optB88-vdW gives Li3Ag in Fm-3m an electronic DOS in a window of about ±0.4 eV centered on the Fermi energy of 0.349 states/eV per atom.
optB86b-vdW gives PbSiGe2 in Pmn21 an electronic DOS in a window of about ±0.4 eV centered on the Fermi energy of 0.142 states/eV per atom.